With r2SCAN ΔSCF on r2SCAN+rVV10 geometries, we obtain for a surface Hf atom (bonded to 6 O, and to Cl of the adsorbate; 1.3 Å below the adsorbate-free surface's top heavy atom) beside intact adsorbed AlMe2Cl on pristine (-111) facet of m-HfO2 (coverage 0.76 per nm²) (remark: its lab check passed, but had no case like this; less sure for a transition metal in a compound) a hafnium 4f7/2 core-electron binding energy shift (ΔCEBE) from the same level in the substrate of 0.13 eV, an initial-state Hf 4f7/2 chemical shift referenced to the substrate signal of 0.10 eV and a final-state component of the Hf 4f7/2 CLS (referenced to the substrate line) of 0.03 eV.